DFT results

PBEsol gives a sheet of WMoS2Se2 (+1.5% biaxial strain in its plane) (remark: doubtful) a harmonic mean of the directional hole effective masses of 0.483 m_0. PBE predicts that a sheet of Bi2SeTe2 (+2% uniaxial strain in its plane, at right angles to a shortest lattice vector, other dimensions held) has a harmonic mean of the directional hole effective masses of 0.526 m_0, a strain energy of 2.153 meV per atom and a uniaxial stress as force per unit width (positive for tension) of 1.073 N/m. r2SCAN+D3(BJ) gives SnF4 (I4/mmm) (-0.8% biaxial strain in the (001) plane) (remark: doubtful) a harmonic mean of the directional hole effective masses of 2.998 m_0. r²SCAN predicts that CdZnSc$_{4}$O$_{8}$ (F$\bar{4}$3m, no. 216) (at 20 gigapascals) has a harmonic mean of the directional hole effective masses of 0.972 m_0. PBEsol gives a sheet of VReTe4 a harmonic mean of the directional hole effective masses of 1.122 m_0. PBE predicts that BaSrHfTiO$_{6}$ (Pmmm, no. 47) has a harmonic mean of the directional hole effective masses of 1.269 m_0. SCC-DFTB (tight binding) predicts that C (Ia$\bar{3}$, no. 206) (+2.4% biaxial strain parallel to (110), zero out-of-plane strain) has a harmonic mean of the directional hole effective masses of 0.630 m_0. Measurements on unstrained C (diamond, Fd-3m) find a hole mass of 1.1 m_e (300 K). rev-vdW-DF2 predicts that ScNbO$_{4}$ (P$\bar{4}$m2, no. 115) has a harmonic mean of the directional hole effective masses of 1.289 m_0. PBEsol predicts that Si11GeN16 (P1) (remark: doubtful) has a harmonic mean of the directional hole effective masses of 1.383 m_0. GFN1-xTB (tight binding) gives W$_{2}$MoS$_{6}$ (Cm, no. 8) (+1.2% equibiaxial strain in (001)) a harmonic mean of the directional hole effective masses of 0.722 m_0, a strain energy of 2.041 meV per atom and a half-trace of the in-plane stress tensor (compression negative) of 1.539 GPa. vdW-DF-cx predicts that rhombohedral BaTiO$_{3}$ (R3m, no. 160) (+1.2% equibiaxial strain in (0001)) has a harmonic mean of the directional hole effective masses of 1.329 m_0, a strain energy of 3.914 meV per atom and a half-trace of the in-plane stress tensor (compression negative) of 3.935 GPa. PBE gives MgZnO2 (P3m1) (-0.8% biaxial strain in the (0001) plane) a harmonic mean of the directional hole effective masses of 0.976 m_0, a strain energy of 1.073 meV per atom and a half-trace of the in-plane stress tensor (compression negative) of -1.651 GPa. PBE gives BaPbHf$_{2}$O$_{6}$ (Pmm2, no. 25) (+1.6% [001] uniaxial strain) (remark: doubtful) a harmonic mean of the directional hole effective masses of 1.808 m_0. PBE gives Sc$_{3}$InAlN$_{5}$ (Cm, no. 8) a harmonic mean of the directional hole effective masses of 0.609 m_0. GFN1-xTB (tight binding) predicts that W$_{4}$S$_{7}$Te (P3m1, no. 156) (remark: doubtful) has a harmonic mean of the directional hole effective masses of 0.955 m_0. WC gives Ca$_{2}$TiPbO$_{6}$ (Fm$\bar{3}$m, no. 225) a harmonic mean of the directional hole effective masses of 1.181 m_0. LDA predicts that PbSi$_{7}$C$_{8}$ (Pm, no. 6) has a harmonic mean of the directional hole effective masses of 0.617 m_0. r²SCAN gives Pb$_{2}$InNbO$_{6}$ (Amm2, no. 38) a harmonic mean of the directional hole effective masses of 0.733 m_0, a VRH shear modulus G of 36.30 GPa and a Young's modulus E in the Hill approximation of 96.74 GPa. LAK gives ZrSn$_{3}$S$_{4}$Se$_{4}$ (P3m1, no. 156) (+1.2% equibiaxial strain in (0001)) a harmonic mean of the directional hole effective masses of 0.330 m_0. rVV10 predicts that MgGe2HfO5 (P3m1) has a harmonic mean of the directional hole effective masses of 4.457 m_0. r2SCAN+D3(BJ) gives Ga$_{2}$Al$_{3}$As$_{5}$ (I$\bar{4}$m2, no. 119) (+1.6% biaxial strain parallel to (001), zero out-of-plane strain) a harmonic mean of the directional hole effective masses of 0.235 m_0, a strain energy of 6.004 meV per atom and a half-trace of the in-plane stress tensor (compression negative) of 2.626 GPa. optB88-vdW gives Cd3HgZn2S6 (P3m1) a harmonic mean of the directional hole effective masses of 0.349 m_0. r²SCAN gives Ca$_{3}$Mn$_{2}$O$_{7}$ (Cmcm, no. 63) (-3.6% [001] uniaxial strain) a harmonic mean of the directional hole effective masses of 1.817 m_0 and a maximum local spin moment of 2.616 Bohr magnetons. GLLB-SC predicts that SnBr$_{2}$ (Pnma, no. 62) (remark: doubtful) has a harmonic mean of the directional hole effective masses of 1.843 m_0. PBEsol gives willemite-II Si$_{3}$N$_{4}$ (remark: doubtful) a harmonic mean of the directional hole effective masses of 1.316 m_0. PBE gives Al$_{6}$P$_{2}$NAs$_{3}$ (P31m, no. 157) a harmonic mean of the directional hole effective masses of 0.319 m_0, a VRH shear modulus G of 46.35 GPa, a Young's modulus E in the Hill approximation of 117.3 GPa, an elastic stiffness c11 of 151.3 GPa and an elastic stiffness c12 of 56.31 GPa. WC gives GaBP$_{2}$ (P3m1, no. 156) (remark: doubtful: the gap is so narrow that the bands may be inverted) a harmonic mean of the directional hole effective masses of 0.319 m_0. PBEsol gives GaAl4Sb5 (R3m) a harmonic mean of the directional hole effective masses of 0.131 m_0, a VRH shear modulus G of 29.45 GPa, a Young's modulus E in the Hill approximation of 74.63 GPa, an elastic stiffness c11 of 97.81 GPa and an elastic stiffness c12 of 33.94 GPa. TPSS gives CdZn3O4 (P-43m) a harmonic mean of the directional hole effective masses of 0.217 m_0. PBEsol gives Ga4As3P (Cm) (-1% biaxial strain in the (001) plane) a harmonic mean of the directional hole effective masses of 0.142 m_0, a strain energy of 2.103 meV per atom and a half-trace of the in-plane stress tensor (compression negative) of -1.445 GPa. r²SCAN predicts that SrAl$_{2}$ZrO$_{6}$ (P4/mmm, no. 123) (at 6 gigapascals) has a harmonic mean of the directional hole effective masses of 0.805 m_0. PBEsol gives Al$_{5}$C$_{3}$N (P6$_{3}$/mmc, no. 194) (+1% [0001] uniaxial strain) a harmonic mean of the directional hole effective masses of 0.694 m_0, a strain energy of 1.003 meV per atom and an applied uniaxial stress (σ > 0 for tension) of 2.926 GPa.